Calculated properties

At the r2SCAN level, the N_C–H complex near the interface between SiO2 and the polar faces of 4H-SiC (d = 3.9 Å into 4H-SiC, interface 1: SiO2/Si-face 4H-SiC(0001)) (remark: one site in one model; the passivant doesn't stay bonded at the defect; its depth differs with its charge; the same calculation in HSE06 missed its lab check) shows an ε(+2/0) − E_VBM, 4H-SiC of 0.77 eV.